Computed values

AcZnAl3 (I4mm) by r²SCAN → unscreened plasma energy of free electrons 3.66 eV, least unscreened plasma energy over polarisations 2.97 eV, lowest plasmon 13.35 eV, sunlight absorbed by an opaque piece 37 %, daylight through a 10 nm film 14 %, width of hyperbolic range 0.00 eV
Sc$_{5}$Ir$_{4}$Ag (P4/mmm) by r²SCAN → unscreened plasma energy of free electrons 3.68 eV, least unscreened plasma energy over polarisations 3.53 eV, lowest plasmon 12.23 eV, plasmonic quality −ε1/ε2 at 633 nm 0.70, sunlight absorbed by an opaque piece 39 %, daylight through a 10 nm film 41 %
Ir$_{2}$InB$_{2}$ (Fddd) by r²SCAN → unscreened plasma energy of free electrons 3.58 eV, least unscreened plasma energy over polarisations 3.17 eV, lowest plasmon 19.41 eV, sunlight absorbed by an opaque piece 57 %, daylight through a 10 nm film 34 %, width of hyperbolic range 0.00 eV
La$_{2}$Cu$_{3}$Au$_{2}$ (C2/m) by r²SCAN → unscreened plasma energy of free electrons 3.74 eV, least unscreened plasma energy over polarisations 3.21 eV, lowest plasmon 11.01 eV, plasmonic quality −ε1/ε2 at 633 nm 0.66, sunlight absorbed by an opaque piece 38 %, daylight through a 10 nm film 37 %
YNi$_{2}$Zn (P6$_{3}$/mmc) by r²SCAN → unscreened plasma energy of free electrons 4.47 eV, least unscreened plasma energy over polarisations 3.78 eV, lowest plasmon 13.16 eV, plasmonic quality −ε1/ε2 at 633 nm 0.18, sunlight absorbed by an opaque piece 37 %, daylight through a 10 nm film 25 %
Fr$_{2}$TlBr$_{4}$ (I4/mmm) by r2SCAN+rVV10 → unscreened plasma energy of free electrons 2.19 eV, least unscreened plasma energy over polarisations 0.10 eV, lowest plasmon 1.35 eV, interband onset 1.97 eV, width of clear window above plasmon 0.61 eV, sunlight absorbed by an opaque piece 77 %
YZnAl (P6$_{3}$/mmc) by r²SCAN → unscreened plasma energy of free electrons 4.31 eV, least unscreened plasma energy over polarisations 3.67 eV, lowest plasmon 13.64 eV, plasmonic quality −ε1/ε2 at 633 nm 0.31, sunlight absorbed by an opaque piece 45 %, daylight through a 10 nm film 44 %
As$_{4}$Te$_{3}$ (R-3m) by r2SCAN+rVV10 → unscreened plasma energy of free electrons 1.58 eV, least unscreened plasma energy over polarisations 0.95 eV, lowest plasmon 18.22 eV, plasmonic quality −ε1/ε2 at 633 nm 0.37, sunlight absorbed by an opaque piece 26 %, daylight through a 10 nm film 7 %
Zn(NH$_{3}$)$_{2}$Cl (C2/c) by r2SCAN+rVV10 → unscreened plasma energy of free electrons 1.52 eV, least unscreened plasma energy over polarisations 0.05 eV, lowest plasmon 1.72 eV, interband onset 4.98 eV, width of clear window above plasmon 3.26 eV, sunlight absorbed by an opaque piece 81 %
NbNi2Te3 (P21/m) by r2SCAN+rVV10 → unscreened plasma energy of free electrons 1.87 eV, least unscreened plasma energy over polarisations 0.87 eV, lowest plasmon 17.97 eV, sunlight absorbed by an opaque piece 57 %, daylight through a 10 nm film 28 %, width of hyperbolic range 0.00 eV
In$_{8}$As (I4/mmm) by r²SCAN → unscreened plasma energy of free electrons 6.62 eV, least unscreened plasma energy over polarisations 6.33 eV, lowest plasmon 11.12 eV, plasmonic quality −ε1/ε2 at 633 nm 1.4, sunlight absorbed by an opaque piece 16 %, daylight through a 10 nm film 13 %
BaPt$_{2}$Sb$_{2}$ (C2/m) by r²SCAN → unscreened plasma energy of free electrons 4.08 eV, least unscreened plasma energy over polarisations 2.42 eV, lowest plasmon 12.77 eV, plasmonic quality −ε1/ε2 at 633 nm 0.20, sunlight absorbed by an opaque piece 45 %, daylight through a 10 nm film 40 %
ScTi$_{5}$Ir$_{6}$ (Immm) by r²SCAN → unscreened plasma energy of free electrons 4.13 eV, least unscreened plasma energy over polarisations 3.72 eV, lowest plasmon 13.24 eV, sunlight absorbed by an opaque piece 44 %, daylight through a 10 nm film 13 %, width of hyperbolic range 0.00 eV
Nb$_{2}$Au$_{2}$Al (Cmmm) by r²SCAN → unscreened plasma energy of free electrons 4.32 eV, least unscreened plasma energy over polarisations 3.05 eV, lowest plasmon 13.31 eV, sunlight absorbed by an opaque piece 42 %, daylight through a 10 nm film 19 %, width of hyperbolic range 0.00 eV
HfTaRu2 (Fm-3m) by r²SCAN → unscreened plasma energy of free electrons 5.15 eV, lowest plasmon 15.83 eV, sunlight absorbed by an opaque piece 45 %, daylight through a 10 nm film 21 %, mean interband ε2 from 800 to 2500 nm 25
La2ScPd4Ga3 (P-4m2) by r²SCAN → unscreened plasma energy of free electrons 3.58 eV, least unscreened plasma energy over polarisations 1.76 eV, lowest plasmon 11.66 eV, plasmonic quality −ε1/ε2 at 633 nm 0.25, sunlight absorbed by an opaque piece 40 %, daylight through a 10 nm film 34 %